{"formula": "180° domain wall on the (21-30) plane in wurtzite CuBr", "case": "an IDB* broken by a kink at every 2.5 cells, which steps forward by shifting these kinks along", "xc": "r²SCAN+rVV10", "mean Cu bond length in the bulk-like region of a domain [Å]": 2.432, "mean Cu bond length at the domain wall [Å]": 2.463, "average bond distance around Cu in the transition state of domain-wall migration [Å]": 2.465}